Simulation summary

An O atom (bonded to 1 In, 1 Ga and 2 Zn; 3.09 Å from the defect) at an O vacancy holding two H (charge 0; as two H on metals; the missing O was bonded to 1 In, 1 Ga and 2 Zn; nearest metals Ga at 1.9 Å, Zn at 2.2 Å, In at 2.4 Å, Zn at 2.5 Å and Ga at 3.5 Å) in InGaZnO$_4$ quenched into the amorphous state at 3 K ps⁻¹ was studied in HSE06 on r2SCAN geometries (remark: such values missed their lab check; a learned potential made the glass), where its quadrupole coupling C_Q of ¹⁷O equals 2.53 MHz.